Calculated properties

alpha-Al2O3 (R-3c), Mg on Al's site next to Y on Al's site, in its lowest form at each charge
functional: DD-r2SCAN
remark: the supercell may bias an open shell's anisotropy; not checked against measurements
lowest eigenvalue of the elastic dipole tensor in charge state 0 (positive for lattice expansion): 22.0 eV
intermediate eigenvalue of the elastic dipole tensor in charge state 0 (positive for lattice expansion): 30.7 eV
P1 in the 0 charge state (elastic dipole principal values ordered P1 ≥ P2 ≥ P3, positive for dilatation of the crystal): 36.3 eV

monoclinic ZrO2 (P21/c), Ga on Zr's site next to a vacancy of O, in its lowest form at each charge
functional: DD-r2SCAN
remark: not checked against measurements
lowest eigenvalue of the elastic dipole tensor in charge state -1, with the Fermi level at the VBM (positive for lattice expansion): -8.6 eV
elastic dipole P_mid (intermediate eigenvalue, positive for outward expansion of the crystal), charge -1, EF = VBM: -1.2 eV
elastic dipole tensor, max. principal value (q = -1, EF at VBM, > 0 for expansion): 1.2 eV

ferroelectric orthorhombic HfO2, N_O–La_Hf complex, energetically preferred configuration in each charge state
functional: HSE06 hybrid DFT
remark: not checked against measurements
lowest eigenvalue of the elastic dipole tensor in charge state +2, with the Fermi level at the VBM (positive for lattice expansion): 14.4 eV
elastic dipole P_mid (intermediate eigenvalue, positive for outward expansion of the crystal), charge +2, EF = VBM: 21.2 eV
elastic dipole tensor, max. principal value (q = +2, EF at VBM, > 0 for expansion): 28.7 eV

4H-SiC, Vac_C–Al_Si complex, energetically preferred configuration in each charge state
functional: DD-r2SCAN
remark: not checked against measurements
lowest eigenvalue of the elastic dipole tensor in charge state +1, with the Fermi level at the VBM (positive for lattice expansion): -0.9 eV
elastic dipole P_mid (intermediate eigenvalue, positive for outward expansion of the crystal), charge +1, EF = VBM: 5.0 eV
elastic dipole tensor, max. principal value (q = +1, EF at VBM, > 0 for expansion): 5.0 eV

Si, Cl_i–S_Si complex, energetically preferred configuration in each charge state
functional: HSE06 hybrid DFT
lowest eigenvalue of the elastic dipole tensor in charge state +1, with the Fermi level at the VBM (positive for lattice expansion): 0.0 eV
elastic dipole P_mid (intermediate eigenvalue, positive for outward expansion of the crystal), charge +1, EF = VBM: 0.8 eV
elastic dipole tensor, max. principal value (q = +1, EF at VBM, > 0 for expansion): 31.1 eV